rev-vdW-DF2 gives OH adsorbed on Al-terminated RuAl(100) (remark: this method missed its lab check) a formation energy (against H2O(g) and H2(g)) of -1.37 eV.
r²SCAN+rVV10//rev-vdW-DF2 predicts that Al/Rh-terminated RhAl(110) with adsorbed RhH(PF₃)₃ (remark: the same calculation in rev-vdW-DF2 missed its lab check; some starts fell apart, so it may be short-lived) has a formation energy (against Rh(s), HF(g), PH3(g) and H2(g)) of -9.11 eV.
HISS predicts that an O vacancy holding one H in amorphous Ga-Zn oxide (Ga:Zn = 1:2) (mean over sites, Fermi level at the conduction band minimum, against ½O2 and ½H2) (remark: a learned potential made the glass; not checked against measurements) has a formation energy (charge +1) of 4.11 eV.
rev-vdW-DF2 predicts that the Ru(acac)(CO)₂ surface species (acac = 2,4-pentanedionate) on (101̄1)-oriented Ru (acac: acetylacetonate) (remark: this method missed its lab check) has a formation energy (against Ru(s), CH4(g), H2O(g) and H2(g)) of 5.60 eV.
optB88-vdW//rev-vdW-DF2 predicts that CH2NC adsorbed on Co/Si-terminated CoSi(100) (remark: the same calculation in rev-vdW-DF2 missed its lab check) has a formation energy (against CH4(g), NH3(g) and H2(g)) of 3.03 eV.
r²SCAN+rVV10//rev-vdW-DF2 gives PtI adsorbed on Si-terminated PtSi(011) (axes b < a < c) (remark: the same calculation in rev-vdW-DF2 missed its lab check) a formation energy (against Pt(s), HI(g) and H2(g)) of -1.42 eV.
r²SCAN+rVV10//rev-vdW-DF2 predicts that oxygen adatom on chlorine-precovered rhodium (111) (6.0 × 10¹⁴ Cl atoms/cm²) (1.01 nm² surface supercell) (remark: the same calculation in rev-vdW-DF2 missed its lab check on clean surfaces; the slab's lower magnetic state isn't used) has a formation energy (against H2O(g) and H2(g)) of 0.80 eV and a change in adsorption energy from the clean surface (positive if weaker) of 0.63 eV.
HISS gives an O vacancy near the interface of amorphous HfO2 on amorphous InGaZn4O7 (2.0 Å into the amorphous InGaZn4O7 from interface 2, at a site bonded to 1 Ga + 1 In + 2 Zn, Fermi level at the VBM of amorphous InGaZn4O7, against O2 molecules) (remark: one site in one model; the defect moves or rebonds away from this site; includes a wider rearrangement of the stack; a lower structure may be missing; not checked against measurements) a formation energy (charge +2) of -2.85 eV.
HISS gives interstitial F in amorphous In2O3 (at a site where it rests at charge -1 as a fluoride ion, with F bonded to In at 2.15 Å, In at 2.17 Å, Fermi level at the conduction band minimum, against ½F2) (remark: a learned potential made the glass; not checked against measurements; one site in one model) a formation energy (charge -1) of -3.21 eV.
RPBE//rev-vdW-DF2 predicts that CH3CH adsorbed on Si-terminated ZrSi2(021) (axes c < a < b) (remark: the same calculation in rev-vdW-DF2 missed its lab check) has a formation energy (against CH4(g) and H2(g)) of 1.86 eV.
optB88-vdW//rev-vdW-DF2 predicts that Ni(111) with adsorbed AlCl₂ (remark: the same calculation in rev-vdW-DF2 missed its lab check; some starts fell apart, so it may be short-lived) has a formation energy (against Al(s), HCl(g) and H2(g)) of -3.92 eV.
rev-vdW-DF2 predicts that SiBr adsorbed on the silicon-terminated (112) face of tetragonal MoSi₂ already covered with 12.1 oxygen atoms per square nanometer (1.24 nm² surface supercell) (remark: this method missed its lab check on clean surfaces; the surface itself rearranges; the layer has a lower arrangement that the search missed; may include a further rebuilding of the surface) has a formation energy (against SiH4(g), HBr(g) and H2(g)) of -0.35 eV and a change in adsorption energy from the clean surface (positive if weaker) of 0.82 eV.
HISS gives nitrogen substituting for oxygen in amorphous indium gallium oxide with In:Ga = 1:2 (substituting for O that had Ga neighbors at 1.93, 1.95 and 1.97 Å and one In at 2.15 Å, Fermi energy at the conduction band edge, with respect to ½N₂ and ½O₂) (remark: a learned potential made the glass; not checked against measurements, and a related check on crystals missed; one site in one model; may include the glass's own relaxation; includes a lasting rearrangement of the glass) a formation energy (charge +1) of 6.25 eV.
r²SCAN gives O-vacancy defect near the interface between Al₂O₃ and Si(001) (2.8 Å into the amorphous Al2O3 from interface 1, the upper (001) face of Si against Al2O3, at a site bonded to 3 Al, Fermi level at the VBM of Si, against O2 molecules) (remark: one site in one model; a nearby site is lower; a lower state of another sort isn't counted; a lower structure may be missing; not checked against measurements) a formation energy (charge +2) of 5.64 eV.
rev-vdW-DF2 predicts that Mo(111) with adsorbed SiH₂N(CH₃)₂ (remark: this method missed its lab check) has a formation energy (against CH4(g), NH3(g), SiH4(g) and H2(g)) of -1.67 eV.
HSE06 (relaxed in HSE06) gives self-trapped holes (a peroxide at charge +2) in amorphous InGaZnO4 of low density (5.53 g/cm³) (on atoms within a few Å of an O site at the top of the valence band, originally bonded to Ga at 1.83 Å, Zn at 1.90 Å, Zn at 1.91 Å, Fermi level at the conduction band minimum, against the perfect film) (remark: a learned potential made the glass; not checked against measurements, and a related check on crystals missed; one site in one model) a formation energy (charge +2) of 4.16 eV and a formation energy (charge +1) of 2.06 eV.